First-principles data

We ran PBE0-D3(BJ)//ωB97X-D3(BJ) on gaseous CoCl2Br (name: bromodichlorocobalt) (remark: not checked against measurements; not a one-electron transition, so may not be a spectrum's first strong band) and found that its VEA is 3.98 eV and its anion vertical electron detachment energy (VEDE) is 4.66 eV.